Calculated properties

Compound & Space group & Case & Functional & Result \\
\hline
W2MoSe3STe2 & P1 & P1 order with 46% unlike pairs & PET-OMat-S+D3(BJ) (machine-learned potential) & Voigt–Reuss–Hill shear modulus 34.41 GPa; polycrystalline Young's modulus (Hill) 85.56 GPa; largest normal-mode wavenumber at the simulation cell's Brillouin-zone center 384.8 cm^-1; E$_{rel}$ (reference: Cm ordering, 42% unlike pairs) 5.041 meV per atom; Hill-averaged Poisson ratio 0.243 \\
TiRh4Zn2Ge & I4mm & - & HISS & density of states N(E) averaged over approximately E$_{F}$ ± 0.4 eV 0.198 states/eV per atom \\
Zr$_{2}$Nb$_{3}$CrN$_{6}$ & P3m1, No. 156 & FM ordering & DFT-r2SCAN & volume per atom 10.9 Å3/atom \\
H$_{12}$MnO$_{9}$Te & R3, #146 & under an applied pressure of 3 GPa & r2SCAN+SOC & total magnetic moment per atom 0.22 Bohr magnetons per atom \\